Computed values

hybrid DFT (HSE06) run on baddeleyite-type HfO2, F atom occupying an O lattice site next to an O vacancy, charge -2, spin 1/2, on the O site with 4 Hf at a mean 2.20 Å and the O site with 3 Hf at a mean 2.08 Å, about C1 symmetry, nucleus: Hf with 7 O at 2.06 to 2.23 Å, 3.95 Å from the atom with the most spin (remark: hardly checked against measurements for such a metal; the orbital term is left out, and may be large; the isotropic part lacks core polarization) finished: ¹⁷⁷Hf A-tensor eigenvalue of smallest magnitude = 20.1 MHz, principal component of A(¹⁷⁷Hf) with the second-largest magnitude = 22.3 MHz, hafnium-177 hyperfine interaction tensor eigenvalue farthest from zero = 22.8 MHz